Calculated properties

Task: estimate the DFT (PBE) result for InGaAsP (Pmc21, No. 26).
Answer: mixing energy relative to InGaP2 and InGaAs2 in the Pmc21 structure -3.369 meV per atom